Computed values

Within rVV10, the point defect Br_Cl in monoclinic ThSe₂Cl₂ (C2/m) (on 1 of 12 sublattice sites) is found to have a computed widest gap in the density of states around EF of 0.766 eV and a computed energy separation between the highest filled and lowest empty states of 0.766 eV.
orthorhombic CoMo₂B₂ (Immm) was studied in DFT (PBEsol), where its N(E) within ~0.2 eV of EF equals 0.528 states/eV per atom.